DFT results

Task: estimate the DFT (r2SCAN) result for ZrNH (P21/m, no. 11).
Answer: mean atomic volume 12.2 Å³ per atom

Task: estimate the PBEsol, with HSE06's band energies result for BeSiAs2 (Pmc21) (carriers: holes).
Answer: mobility of holes along the most favourable axis, computed using full matrix elements 1600 cm²/Vs, hole mobility weighted by the density-of-states effective mass to the power 3/2 270 cm²/Vs, hole momentum relaxation time 280 fs, thermopower magnitude at a hole density of 10¹⁸ cm⁻³ from the same model 310 uV/K, percentage of hole resistivity due to acoustic phonon scattering (rounded to the nearest 5%) 15 % and HSE06 valence-band density-of-states mass 0.36 mₑ

Q: What does r²SCAN+U give for Sr2La2TaNbV2O12 (Pc, no. 7)?
A: The net magnetization is 0.00 μ_B/atom.

Task: estimate the r²SCAN's bands fitted to HSE06's (with spin-orbit coupling) result for BiCuTe2 (R3m, no. 160) (temperature: 300, bands: hse06, doping: 20).
Answer: HSE06+SOC band gap of the bands used (negative for band overlap) 0.01 eV